Computed values

r2SCAN+rVV10 predicts that PhSH adsorbed on W(110), with half a layer of O in threefold hollows (2×1) (molecularly adsorbed at 0.88 per nm²) has a shortest bond from adsorbate S to surface W of 2.62 Å and a largest change in S-C bond length on adsorption of 0.021 Å.